Simulation summary

zinc-blende GaAs (F-43m), Si on Ga's site next to a vacancy of Ga, charge 0, spin 1, about C1 symmetry, nucleus: Si with 4 As at 2.36 to 2.40 Å, part of the defect, 6.11 Å from the atom with the most spin by r2SCAN on HSE06 geometries (remark: the ground state is unsure) => net spin on the atom (in its Voronoi cell) 0.009 electrons
rutile (titanium(IV) oxide), F at the O position neighboring F at the O position, charge +1, spin 1/2, about C1 symmetry, nucleus: O with 3 Ti at 1.86 to 2.02 Å, 2.02 Å from the atom with the most spin by r2SCAN on HSE06 geometries (remark: this charge is never the stable one) => net spin on the atom (in its Voronoi cell) 0.010 electrons
alpha-gallium mononitride, Mn at the Ga position neighboring Sc at the Ga position, charge -1, spin 5/2, about Cs symmetry, nucleus: Sc with 4 N at 2.02 to 2.07 Å, part of the defect, 3.2 Å from the atom with the most spin by hybrid DFT (HSE06) => net spin on the atom (in its Voronoi cell) 0.021 electrons, net s spin on the atom (in its PAW sphere) 0.001 electrons, net p spin on the atom (in its PAW sphere) 0.001 electrons, net d spin on the atom (in its PAW sphere) 0.020 electrons
monoclinic zirconium(IV) oxide, Cl at the O position neighboring N at the O position, charge +1, spin 1/2, on the O site with 3 Zr at a mean 2.09 Å and the O site with 3 Zr at a mean 2.09 Å, about C1 symmetry, nucleus: Zr with 5 O at 2.04 to 2.24 Å, 1 N at 2.16 Å and 1 Cl at 2.63 Å, 2.16 Å from the atom with the most spin by DD-PBE0 on HSE06 geometries (remark: this charge is never the stable one) => net spin on the atom (in its Voronoi cell) -0.006 electrons
ordered Hf$_{0.5}$Zr$_{0.5}$O$_2$ (#7), N at the O position neighboring N at the O position, polar orthorhombic phase, Hf and Zr in alternate (001) planes, charge -1, spin 1/2, on the O site with 2 Hf and 1 Zr at a mean 2.11 Å and the O site with 2 Hf and 2 Zr at a mean 2.19 Å, about C1 symmetry, nucleus: Zr with 5 O at 2.06 to 2.29 Å and 2 N at 2.09 to 2.21 Å, 2.21 Å from the atom with the most spin by PBEsol on HSE06 geometries (remark: this charge is never the stable one) => net spin on the atom (in its Voronoi cell) -0.013 electrons
zinc-blende Si$_{0.5}$Ge$_{0.5}$ (#216), Se at the Si position, an ordered alloy, charge +1, spin 1/2, about Td symmetry, nucleus: Ge with 3 Si at 2.38 to 2.39 Å and 1 Se at 2.60 Å, with the most spin, mean of 4 alike by hybrid DFT (HSE06) => net spin on the atom (in its Voronoi cell) 0.126 electrons, net s spin on the atom (in its PAW sphere) 0.005 electrons, net p spin on the atom (in its PAW sphere) 0.061 electrons
C-type yttrium sesquioxide, Y vacancy neighboring H at an interstitial site, charge -1, spin 1/2, on the Y site with 6 O at a mean 2.28 Å, about C1 symmetry, nucleus: Y with 6 O at 2.19 to 2.31 Å, 2.29 Å from the atom with the most spin by PBEsol on HSE06 geometries (remark: this charge is never the stable one) => net spin on the atom (in its Voronoi cell) -0.011 electrons
monoclinic hafnium(IV) oxide (#14), In at the Hf position neighboring N at the O position, charge +1, spin 1/2, on the O site with 3 Hf at a mean 2.08 Å, about C1 symmetry, nucleus: Hf with 7 O at 2.05 to 2.27 Å, 3.08 Å from the atom with the most spin by r2SCAN on HSE06 geometries => net spin on the atom (in its Voronoi cell) 0.006 electrons
zircon-type hafnium(IV) silicate, vanadium at the Hf position, charge 0, spin 1/2, about D2d symmetry, nucleus: V with 8 O at 2.05 to 2.17 Å, part of the defect and with the most spin by PBEsol on HSE06 geometries => net spin on the atom (in its Voronoi cell) 0.993 electrons
4H-SiC (P63mc), As on Si's site next to Mg on Si's site, 4H polytype, charge 0, spin 1/2, on the quasi-cubic site of Si and the quasi-cubic site of Si, about C1 symmetry, nucleus: Si with 4 C at 1.87 to 1.89 Å, 1.87 Å from the atom with the most spin by DD-PBE0 on HSE06 geometries => net spin on the atom (in its Voronoi cell) 0.007 electrons
hexagonal germanium(IV) oxide, F at the O position neighboring Y at the Ge position, charge +1, spin 1/2, about C1 symmetry, nucleus: Y with 5 O at 2.00 to 2.76 Å and 1 F at 2.19 Å, part of the defect, 2.63 Å from the atom with the most spin by r2SCAN on HSE06 geometries => net spin on the atom (in its Voronoi cell) -0.006 electrons
A-lanthanum sesquioxide, Hf at the La position neighboring N at the O position, charge +1, spin 1/2, on the O site with 6 La at a mean 2.73 Å, about C1 symmetry, nucleus: La with 6 O at 2.36 to 2.71 Å and 1 N at 2.75 Å, 2.75 Å from the atom with the most spin by hybrid DFT (HSE06) (remark: this charge is never the stable one) => net spin on the atom (in its Voronoi cell) -0.002 electrons, net d spin on the atom (in its PAW sphere) -0.002 electrons
wurtzite aluminium nitride, Sc at the Al position neighboring Ti at the Al position, charge 0, spin 1/2, about Cs symmetry, nucleus: Ti with 4 N at 1.96 to 2.04 Å, part of the defect and with the most spin by hybrid DFT (HSE06) => net spin on the atom (in its Voronoi cell) 0.835 electrons, net s spin on the atom (in its PAW sphere) 0.007 electrons, net p spin on the atom (in its PAW sphere) 0.005 electrons, net d spin on the atom (in its PAW sphere) 0.790 electrons
diamond cubic Si (Fd-3m), Bi on Si's site next to Zn on Si's site, charge 0, spin 1/2, about Cs symmetry, nucleus: Bi with 3 Si at 2.61 to 2.63 Å and 1 Zn at 2.66 Å, part of the defect, 3.82 Å from the atom with the most spin by PBEsol on HSE06 geometries (remark: probably depends on the cell's size) => net spin on the atom (in its Voronoi cell) 0.010 electrons
cubic diindium trioxide, Cd at the In position, charge 0, spin 1/2, on the In site with 6 O at a mean 2.19 Å, about C2 symmetry, nucleus: In with 6 O at 2.14 to 2.23 Å, 4.33 Å from the atom with the most spin, mean of 2 alike by r2SCAN on HSE06 geometries => net spin on the atom (in its Voronoi cell) -0.002 electrons
α-quartz silicon(IV) oxide, C at the Si position neighboring Li at an interstitial site, charge 0, spin 1/2, about C1 symmetry, nucleus: Si with 4 O at 1.61 to 1.62 Å, 2.92 Å from the atom with the most spin by hybrid DFT (HSE06) => net spin on the atom (in its Voronoi cell) 0.014 electrons, net s spin on the atom (in its PAW sphere) 0.001 electrons, net p spin on the atom (in its PAW sphere) 0.004 electrons, net d spin on the atom (in its PAW sphere) 0.005 electrons
zinc-blende GaP (F-43m), Pd on Ga's site, charge 0, spin 3/2, about Td symmetry, nucleus: Pd with 4 P at 2.36 Å, part of the defect and with the most spin by DD-PBE0 on HSE06 geometries (remark: the ground state is unsure) => net spin on the atom (in its Voronoi cell) 0.859 electrons
carbon (#227), substitutional B neighboring substitutional B, charge -1, spin 1/2, about D3d symmetry, nucleus: C with 4 C at 1.53 to 1.55 Å, 2.44 Å from the atom with the most spin, mean of 6 alike by r2SCAN on HSE06 geometries => net spin on the atom (in its Voronoi cell) 0.029 electrons
periclase (magnesium monoxide), Fe at the Mg position, charge +2, spin 2, about D4h symmetry, nucleus: Fe with 6 O at 1.90 to 2.09 Å, part of the defect and with the most spin by PBEsol on HSE06 geometries => net spin on the atom (in its Voronoi cell) 3.214 electrons
tetragonal rutile tin(IV) oxide, Cd at the Sn position, charge -1, spin 1/2, about C2h symmetry, nucleus: Sn with 6 O at 1.99 to 2.08 Å, 2.04 Å from the atom with the most spin, mean of 2 alike by DD-PBE0 on HSE06 geometries => net spin on the atom (in its Voronoi cell) -0.003 electrons
β-gallium sesquioxide, W at the Ga position, charge +1, spin 1, on the Ga site with 6 O at a mean 2.00 Å, about C1 symmetry, nucleus: W with 6 O at 1.95 to 2.11 Å, part of the defect and with the most spin by PBEsol on HSE06 geometries => net spin on the atom (in its Voronoi cell) 1.403 electrons
zinc-blende indium monophosphide (#216), Se at the P position neighboring a P vacancy, charge +1, spin 1/2, about C1 symmetry, nucleus: In with 3 P at 2.56 to 2.62 Å and 1 In at 3.29 Å, 4.1 Å from the atom with the most spin by DD-PBE0 on HSE06 geometries (remark: this charge is never the stable one) => net spin on the atom (in its Voronoi cell) 0.172 electrons
alpha-aluminum(III) oxide (#167), Si at the Al position neighboring Y at the Al position, charge 0, spin 1/2, about C3 symmetry, nucleus: O with 1 Si at 1.71 Å and 3 Al at 1.90 to 2.11 Å, 1.71 Å from the atom with the most spin, mean of 3 alike by r2SCAN on HSE06 geometries (remark: this charge is never the stable one) => net spin on the atom (in its Voronoi cell) 0.029 electrons
beta-trisilicon tetranitride, Sc at the Si position, charge 0, spin 1/2, about Cs symmetry, nucleus: Si with 4 N at 1.66 to 1.77 Å, 3.61 Å from the atom with the most spin, mean of 2 alike by hybrid DFT (HSE06) => net spin on the atom (in its Voronoi cell) 0.000 electrons, net p spin on the atom (in its PAW sphere) -0.001 electrons, net d spin on the atom (in its PAW sphere) 0.001 electrons